## Na2Pd3O4 (space group Immm)
r2SCAN+rVV10 results
E_f: -1.02 eV per atom

## Sn2Cu2NiAg3 (space group #38)
HISS results
V/N: 16.4 A^3/atom

## SnMg2GeO6 (space group #146)
LDA results
calculated band gap: 3.24 eV

## SiGe3S4Se4 (space group #44)
SCAN results
remark: doubtful
hole effective mass (harmonic mean over directions): 1.014 mₑ